DFT (LDA) run on trigonal niobium hemicarbide (Nb₂C) [P-3m1, no. 164] finished: electronic DOS in a window of about ±0.2 eV centered on the Fermi energy = 0.516 states/eV per atom, average electron speed at the Fermi level = 2.735 10⁵ m/s
DFT (LDA) run on Zr4GaC2 [Cmcm], neutral Zr vacancy (4-fold site), 42-atom cell, from the pure elements (remark: doubtful: it includes the strain energy of another functional's geometry) finished: formation energy E_f = 6.49 eV